{"compound": "rhombohedral ZnLaAsO", "space_group": "R-3m", "method": "r2SCAN", "net magnetic moment [μB/atom]": 0.00}